Task: estimate the r2SCAN+rVV10 result for the (101̄0) face of β-Si₃N₄, initially adsorbate-free, following HF uptake of 0.8 molecules/nm² (1.32 nm² surface cell) (remark: a rebuilt layer, which a real surface needn't reach; from a provisional projection).
Answer: initial-state average ICOHP of the back bonds to N left unbroken, for surface Si that gains 1 added F neighbors -9.75 eV and avg. ICOHP (Si–N back bonds, intact), after modification, surface Si bound to 1 added F -8.34 eV

Q: What does r2SCAN+rVV10 give for the previously adsorbate-free (101̄0) face of AlN loaded with 2.2 HF per square nanometer (0.93 nm² surface cell) (remark: from a provisional projection)?
A: The initial-state average ICOHP of the back bonds to N left unbroken, for surface Al that gains 1 added F neighbors is -6.41 eV and the avg. ICOHP (Al–N back bonds, intact), after modification, surface Al bound to 1 added F is -5.47 eV.

Q: What does r2SCAN+rVV10 give for GaN(0001), with OH on three in four of the top Ga atoms and H2O on the rest, after adsorbing 1.0 HCl per nm² (1.05 nm² cell) (remark: from a provisional projection; the polar slab has an unscreened field; the starting surface has a lower form)?
A: The initial-state average ICOHP of the back bonds to N left unbroken, for surface Ga that gains 1 added Cl neighbors is -5.64 eV and the avg. ICOHP (Ga–N back bonds, intact), after modification, surface Ga bound to 1 added Cl is -5.67 eV.

Task: estimate the r2SCAN+rVV10 result for the initially bare (100) surface of TiN after replacing 2.8 N per nm² with 2 O each (0.71 nm² surface cell) (remark: a rebuilt layer, which a real surface needn't reach; from a provisional projection).
Answer: initial-state average ICOHP of the back bonds to N left unbroken, for surface Ti that gains 1 added O neighbors -3.38 eV and avg. ICOHP (Ti–N back bonds, intact), after modification, surface Ti bound to 1 added O -3.57 eV